monoclinic S2 Se2 Sn1 Ti1 [P2/m] ((2+2) SL) was studied in r2SCAN+D3(BJ), where its mass per unit volume equals 4.712 g/cm³, its average nearest-neighbor distance equals 2.534 Å, its unit-cell edge length a equals 6.401 Å, its lattice parameter b equals 3.573 Å, its lattice parameter c equals 11.98 Å and its conventional-cell β equals 90.34 °.

Within GGA-PBEsol, cubic Al1 Co4 Nb1 [F-43m] ((1+1) SL) is found to have a mass per unit volume of 8.389 g/cm³, an average nearest-neighbor distance of 2.437 Å, a unit-cell edge length a of 6.554 Å, an average distance between Al and its 16 nearest neighbours of 2.746 Å and an average distance between Nb and its 16 nearest neighbours of 2.749 Å.

tetragonal Ba1 Hg1 Sn1 Sr1 [P4/mmm] ((2+2) SL) was studied in r2SCAN meta-GGA, where its mass per unit volume equals 6.460 g/cm³, its average nearest-neighbor distance equals 3.528 Å, its unit-cell edge length a equals 5.817 Å, its lattice parameter c equals 16.54 Å, its average distance between Sr and its 8 nearest neighbours equals 3.492 Å and its average distance between Ba and its 8 nearest neighbours equals 3.648 Å.

Within r2SCAN meta-GGA, rhombohedral Pb2 S1 Se1 [R-3m] ((1+1) SL) is found to have a mass per unit volume of 7.779 g/cm³, an average nearest-neighbor distance of 3.020 Å, a unit-cell edge length a of 4.297 Å, a lattice parameter c of 21.04 Å, an average distance between S and its 6 nearest neighbours of 3.001 Å and an average distance between Se and its 6 nearest neighbours of 3.076 Å.

Within GGA-PBEsol, orthorhombic Ag1 Al4 Co1 Ni1 Pt1 [Pmm2] ((2+2) SL) is found to have a mass per unit volume of 8.269 g/cm³, an average nearest-neighbor distance of 2.525 Å, a unit-cell edge length a of 2.839 Å, a lattice parameter b of 6.444 Å, a lattice parameter c of 11.61 Å and an average distance between Pt and its 14 nearest neighbours of 2.812 Å.

Within r2SCAN meta-GGA, orthorhombic Ba1 La1 Lu1 O2 [Pmmn] ((2+2) SL) is found to have a mass per unit volume of 5.200 g/cm³, an average nearest-neighbor distance of 2.549 Å, a unit-cell edge length a of 4.050 Å, a lattice parameter b of 18.83 Å, a lattice parameter c of 8.095 Å and an average distance between La and its 4 nearest neighbours of 2.374 Å.

Ir4Co3Ni3 [Pmmn] (2 + 2 superlattice) was studied in GGA-PBEsol, where its mass per unit volume equals 15.59 g/cm³, its average nearest-neighbor distance equals 2.519 Å, its unit-cell edge length a equals 2.614 Å, its lattice parameter b equals 17.50 Å, its lattice parameter c equals 5.222 Å and its average distance between Ni and its 12 nearest neighbours equals 2.562 Å.

orthorhombic La1 Ni2 Pb1 [Pmma] was studied in r2SCAN meta-GGA, where its mass per unit volume equals 9.423 g/cm³, its average nearest-neighbor distance equals 2.603 Å, its unit-cell edge length a equals 5.368 Å, its lattice parameter b equals 4.113 Å, its lattice parameter c equals 7.399 Å and its average distance between Pb and its 4 nearest neighbours equals 2.712 Å.

GdRuPd [Imma] was studied in GGA-PBEsol, where its mass per unit volume equals 11.35 g/cm³, its average nearest-neighbor distance equals 2.737 Å, its unit-cell edge length a equals 5.047 Å, its lattice parameter b equals 5.351 Å, its lattice parameter c equals 7.902 Å and its average distance between Gd and its 16 nearest neighbours equals 3.161 Å.

Within GGA-PBEsol, orthorhombic Co1 Cr1 Fe1 Ru1 [Pmm2] ((2+2) SL) (remark: doubtful) is found to have a mass per unit volume of 9.837 g/cm³, an average nearest-neighbor distance of 2.491 Å, a unit-cell edge length a of 3.579 Å, a lattice parameter b of 3.590 Å, a lattice parameter c of 7.037 Å and an average distance between Fe and its 12 nearest neighbours of 2.524 Å.

ZrTiMo2Mg2C2 [P3m1] (2 + 2 superlattice) was studied in r2SCAN meta-GGA, where its mass per unit volume equals 5.351 g/cm³, its average nearest-neighbor distance equals 2.354 Å, its unit-cell edge length a equals 3.116 Å, its lattice parameter c equals 29.79 Å, its average distance between Ti and its 3 nearest neighbours equals 2.103 Å and its average distance between Zr and its 3 nearest neighbours equals 2.250 Å.

wurtzite germanium carbide [P63mc] was studied in r2SCAN meta-GGA, where its mass per unit volume equals 5.893 g/cm³, its average nearest-neighbor distance equals 1.976 Å, its unit-cell edge length a equals 3.222 Å, its lattice parameter c equals 5.305 Å and its average distance between Ge and its 4 nearest neighbours equals 1.979 Å.

Within HSE06 hybrid DFT, MgCdHg2Se4 [Pmm2] is found to have a mass per unit volume of 6.202 g/cm³, an average nearest-neighbor distance of 2.636 Å, a unit-cell edge length a of 4.335 Å, a lattice parameter b of 4.336 Å, a lattice parameter c of 12.16 Å and an average distance between Hg and its 4 nearest neighbours of 2.674 Å.

monoclinic Ba2 Br1 C1 I1 N1 P1 [Cm] ((1+1) SL) was studied in r2SCAN meta-GGA, where its mass per unit volume equals 3.833 g/cm³, its average nearest-neighbor distance equals 2.389 Å, its unit-cell edge length a equals 9.547 Å, its lattice parameter b equals 5.089 Å, its lattice parameter c equals 9.746 Å and its conventional-cell β equals 99.84 °.

Within r2SCAN meta-GGA, orthorhombic Cu3 In1 [Pmmn] is found to have a mass per unit volume of 9.181 g/cm³, an average nearest-neighbor distance of 2.585 Å, a unit-cell edge length a of 4.320 Å, a lattice parameter b of 5.404 Å, a lattice parameter c of 4.733 Å and an average distance between In and its 12 nearest neighbours of 2.718 Å.

monoclinic Ag4 S1 Se4 Si2 Te1 [Cm] ((1+1) SL) was studied in HSE06 hybrid DFT, where its mass per unit volume equals 5.271 g/cm³, its average nearest-neighbor distance equals 2.388 Å, its unit-cell edge length a equals 7.345 Å, its lattice parameter b equals 12.33 Å, its lattice parameter c equals 6.711 Å and its conventional-cell β equals 93.14 °.